TiSnS4 (C2/m) was studied in PBE+D3(BJ), where its volume equals 20 Å³/atom.